Simulation summary

compound, symmetry, theory, density [g/cm³], energy above competing phases [meV/atom], cohesive energy [eV/atom]
BaC2O6Zn, "R3, No. 146", r²SCAN, 4.34, 25, 5.57